SevenNet-l3i5 (machine-learned potential) predicts that tetragonal Ti5RuFe4 (space group P4/mmm) has a volume per atom of 13.2 Å³ per atom. PBEsol predicts that trigonal TaW4MoAs6 (space group P3m1) (+1.6% uniaxial strain along [0001]) has a volume per atom of 17.1 Å³ per atom. PBEsol+D3(BJ) predicts that tetragonal ordered AlP0.5As0.5 (space group P-4m2) has a volume per atom of 21.2 Å³ per atom. LDA predicts that tetragonal Fe6GaTl (space group P4/mmm) (-0.75% biaxial strain in the (001) plane) has a volume per atom of 12.1 Å³ per atom.